Calculations on an O atom (neighbours Ga at 1.84 Å (which has 4 O), Ga at 1.87 Å (4 O), Ga at 2.22 Å (5 O); 2.76 Å from the defect) at an O vacancy holding one H (charge 0; as H on metal; the missing O was bonded to 3 Ga; nearest metals Ga at 1.8 Å, Ga at 2.0 Å, Ga at 2.1 Å, Ga at 3.2 Å and Ga at 3.4 Å) in amorphous Ga2O3 with r2SCAN meta-GGA (remark: not checked against measurements; a learned potential made the glass; this form is never the stable one in HSE06) yield an isotropic ¹⁷O hyperfine coupling of -33.7 MHz, a principal ¹⁷O hyperfine value (smallest in size) of -27.9 MHz, a principal ¹⁷O hyperfine value (middle in size) of -27.9 MHz and a principal ¹⁷O hyperfine value (largest in size) of -45.3 MHz.

With HSE06 on r²SCAN geometries, we obtain for an O atom (neighbours Ga at 1.84 Å (which has 4 O), Ga at 1.86 Å (3 O), Ga at 1.94 Å (5 O); 3.21 Å from the defect) at an O vacancy holding one H (charge 0; as H on metal; the missing O was bonded to 3 Ga; nearest metals Ga at 1.6 Å, Ga at 1.8 Å, Ga at 2.0 Å, Ga at 3.5 Å and Ga at 3.5 Å) in gallium zinc oxide (amorphous, 5 Ga per 1 Zn) (remark: not checked against measurements; a learned potential made the glass; the structure isn't a minimum in HSE06; this form is never the stable one in HSE06) an isotropic ¹⁷O hyperfine coupling of -37.5 MHz, a principal ¹⁷O hyperfine value (smallest in size) of -24.7 MHz, a principal ¹⁷O hyperfine value (middle in size) of -24.9 MHz and a principal ¹⁷O hyperfine value (largest in size) of -62.9 MHz.

Calculations on an O atom (neighbours Ga at 1.86 Å (which has 3 O), In at 2.20 Å (6 O), In at 2.21 Å (6 O), In at 2.40 Å (6 O); 3.1 Å from the defect) at an O vacancy (charge +1; the missing O was bonded to 1 In and 2 Ga; nearest metals Ga at 1.7 Å, In at 1.9 Å, Ga at 2.6 Å, Ga at 3.3 Å and In at 3.4 Å) in amorphous In-Ga oxide (In:Ga = 1:1) with LAK on r²SCAN geometries (remark: not checked against measurements; a learned potential made the glass; this form is never the stable one in HSE06) yield an isotropic ¹⁷O hyperfine coupling of -25.1 MHz, a principal ¹⁷O hyperfine value (smallest in size) of -17.9 MHz, a principal ¹⁷O hyperfine value (middle in size) of -18.1 MHz and a principal ¹⁷O hyperfine value (largest in size) of -39.4 MHz.

With LAK on r²SCAN geometries, we obtain for an O atom (neighbours Zn at 1.97 Å (which has 4 O), Ga at 2.02 Å (5 O), In at 2.13 Å (5 O), In at 2.17 Å (4 O); 3.69 Å from the defect) at an O vacancy (charge +1; the missing O was bonded to 2 In and 2 Zn; nearest metals In at 2.3 Å, In at 2.3 Å, Zn at 2.7 Å, Zn at 3.1 Å and In at 3.7 Å) in amorphous In-Ga-Zn oxide (In:Ga:Zn = 2:1:2) (remark: not checked against measurements; a learned potential made the glass; it may ionize in a larger cell; this form is never the stable one in HSE06) an isotropic ¹⁷O hyperfine coupling of -48.8 MHz, a principal ¹⁷O hyperfine value (smallest in size) of -43.1 MHz, a principal ¹⁷O hyperfine value (middle in size) of -43.2 MHz and a principal ¹⁷O hyperfine value (largest in size) of -60.0 MHz.

With r2SCAN meta-GGA, we obtain for an O atom (neighbours Ga at 1.85 Å (which has 4 O), Ga at 1.88 Å (3 O), In at 2.12 Å (5 O); 3.18 Å from the defect) at an O vacancy (charge +1; the missing O was bonded to 2 Ga and 1 Zn; nearest metals Ga at 1.8 Å, Zn at 2.1 Å, Ga at 2.2 Å, Zn at 2.8 Å and Ga at 3.2 Å) in amorphous multicomponent oxide with In, Ga and Zn cations in a mole ratio of 2:3:1 (remark: not checked against measurements; a learned potential made the glass; it may ionize in a larger cell; this form is never the stable one in HSE06) an isotropic ¹⁷O hyperfine coupling of -89.0 MHz, a principal ¹⁷O hyperfine value (smallest in size) of -81.0 MHz, a principal ¹⁷O hyperfine value (middle in size) of -81.0 MHz and a principal ¹⁷O hyperfine value (largest in size) of -104 MHz.

Calculations on an O atom (neighbours Ga at 1.83 Å (which has 3 O), Zn at 2.10 Å (4 O), Ga at 2.11 Å (5 O), Zn at 2.11 Å (4 O); 3.21 Å from the defect) at an O vacancy (charge +1; the missing O was bonded to 3 Ga; nearest metals Ga at 1.5 Å, Ga at 2.0 Å, Ga at 2.9 Å, Zn at 3.4 Å and Ga at 3.5 Å) in amorphous Ga-Zn oxide (Ga:Zn = 2:1) with HSE06 on r²SCAN geometries (remark: not checked against measurements; a learned potential made the glass; this form is never the stable one in HSE06) yield an isotropic ¹⁷O hyperfine coupling of -34.9 MHz, a principal ¹⁷O hyperfine value (smallest in size) of -15.8 MHz, a principal ¹⁷O hyperfine value (middle in size) of -15.8 MHz and a principal ¹⁷O hyperfine value (largest in size) of -73.1 MHz.

Calculations on an O atom (neighbours Ga at 1.91 Å (which has 4 O), Zn at 2.00 Å (4 O), In at 2.16 Å (4 O), Zn at 2.22 Å (4 O); 3.09 Å from the defect) at an O vacancy holding one H (charge 0; as H on metal; the missing O was bonded to 2 In and 1 Ga; nearest metals In at 1.7 Å, In at 2.0 Å, Ga at 2.2 Å, Zn at 3.4 Å and Zn at 3.5 Å) in amorphous multicomponent oxide with In, Ga and Zn cations in a mole ratio of 1:3:2 with LAK on r²SCAN geometries (remark: not checked against measurements; a learned potential made the glass; this form is never the stable one in HSE06) yield an isotropic ¹⁷O hyperfine coupling of -42.7 MHz, a principal ¹⁷O hyperfine value (smallest in size) of -36.9 MHz, a principal ¹⁷O hyperfine value (middle in size) of -37.0 MHz and a principal ¹⁷O hyperfine value (largest in size) of -54.2 MHz.

With LAK on r²SCAN geometries, we obtain for an O atom (neighbours In at 2.05 Å (which has 5 O), In at 2.06 Å (5 O), In at 2.17 Å (6 O); 2.97 Å from the defect) at an O vacancy (charge +1; the missing O was bonded to 3 In and 1 Ga; nearest metals In at 1.9 Å, Ga at 2.2 Å, In at 2.7 Å, In at 3.4 Å and In at 3.6 Å) in amorphous In-Ga-Zn oxide (In:Ga:Zn = 2:1:1) (remark: not checked against measurements; a learned potential made the glass; this form is never the stable one in HSE06) an isotropic ¹⁷O hyperfine coupling of -63.1 MHz, a principal ¹⁷O hyperfine value (smallest in size) of -52.3 MHz, a principal ¹⁷O hyperfine value (middle in size) of -52.6 MHz and a principal ¹⁷O hyperfine value (largest in size) of -84.3 MHz.

With LAK on r²SCAN geometries, we obtain for an O atom (neighbours Ga at 1.81 Å (which has 3 O), Ga at 1.86 Å (4 O), Zn at 2.18 Å (5 O); 3.13 Å from the defect) at an O vacancy holding one H (charge 0; as H on metal; the missing O was bonded to 2 Ga and 1 Zn; nearest metals Zn at 1.6 Å, Ga at 1.8 Å, Zn at 3.0 Å, Ga at 3.0 Å and Zn at 3.4 Å) in amorphous Ga-Zn oxide (Ga:Zn = 1:2) (remark: not checked against measurements; a learned potential made the glass; this form is never the stable one in HSE06) an isotropic ¹⁷O hyperfine coupling of -23.1 MHz, a principal ¹⁷O hyperfine value (smallest in size) of -10.2 MHz, a principal ¹⁷O hyperfine value (middle in size) of -10.3 MHz and a principal ¹⁷O hyperfine value (largest in size) of -48.7 MHz.

With HSE06 on r²SCAN geometries, we obtain for an O atom (neighbours Ga at 1.82 Å (which has 4 O), Ga at 1.83 Å (4 O), In at 2.14 Å (4 O); 5.56 Å from the defect) at an O vacancy holding one H (charge 0; as H on metal; the missing O was bonded to 1 In and 2 Ga; nearest metals Ga at 1.8 Å, In at 2.1 Å, Ga at 2.7 Å, Ga at 3.5 Å and Ga at 3.6 Å) in indium gallium oxide (amorphous, 1 In per 5 Ga) (remark: not checked against measurements; a learned potential made the glass; it may ionize in a larger cell; this form is never the stable one in HSE06) an isotropic ¹⁷O hyperfine coupling of -187 MHz, a principal ¹⁷O hyperfine value (smallest in size) of -181 MHz, a principal ¹⁷O hyperfine value (middle in size) of -181 MHz and a principal ¹⁷O hyperfine value (largest in size) of -200 MHz.

With LAK on r²SCAN geometries, we obtain for an O atom (neighbours Ga at 1.82 Å (which has 3 O), In at 2.12 Å (5 O), In at 2.21 Å (6 O); 3.5 Å from the defect) at an O vacancy (charge +1; the missing O was bonded to 1 In and 2 Ga; nearest metals Ga at 2.1 Å, Ga at 2.5 Å, In at 2.6 Å, In at 3.3 Å and Ga at 3.3 Å) in amorphous In-Ga oxide (In:Ga = 2:1) (remark: not checked against measurements; a learned potential made the glass; it may ionize in a larger cell; this form is never the stable one in HSE06) an isotropic ¹⁷O hyperfine coupling of -31.0 MHz, a principal ¹⁷O hyperfine value (smallest in size) of -22.8 MHz, a principal ¹⁷O hyperfine value (middle in size) of -23.5 MHz and a principal ¹⁷O hyperfine value (largest in size) of -46.6 MHz.

Calculations on an O atom (neighbours In at 2.07 Å (which has 4 O), In at 2.08 Å (5 O), In at 2.10 Å (6 O); 3.32 Å from the defect) at an O vacancy (charge +1; the missing O was bonded to 3 In; nearest metals In at 2.1 Å, In at 2.1 Å, In at 2.5 Å, Zn at 2.9 Å and In at 3.3 Å) in amorphous multicomponent oxide with In, Ga and Zn cations in a mole ratio of 4:2:3 with LAK on r²SCAN geometries (remark: not checked against measurements; a learned potential made the glass; it may ionize in a larger cell; this form is never the stable one in HSE06) yield an isotropic ¹⁷O hyperfine coupling of -65.3 MHz, a principal ¹⁷O hyperfine value (smallest in size) of -55.4 MHz, a principal ¹⁷O hyperfine value (middle in size) of -55.7 MHz and a principal ¹⁷O hyperfine value (largest in size) of -84.8 MHz.